We ran TASK on Al2Te4Se (space group I4/m) and found that its hole effective mass (harmonic mean over directions) is 0.488 m_e.